Calculated properties

- InGaO$_{2}$ [R$\bar{3}$m], (11$\bar{2}$0) face, film thickness 9.0 Å: hybrid DFT (HSE06) (remark: doubtful: it includes the strain energy of another functional's geometry) γ$_{surf}$ 1.23 J m-2